DFT results

Task: estimate the SevenNet-l3i5 (machine-learned potential) result for Mo4S3Te5 (Pm) (remark: doubtful: it includes the strain energy of another functional's geometry).
Answer: formation energy -0.37 eV/atom

Task: estimate the DFT (PBEsol) result for orthorhombic Cd1 Hg2 S4 Zn1 (Amm2, orthorhombic).
Answer: mean distance from Hg to its 4 nearest neighbours 2.543 Å